According to r2SCAN, Chevrel-phase AgMo₆S₈ has a magnetic moment per atom of 0.0 μ_B/atom.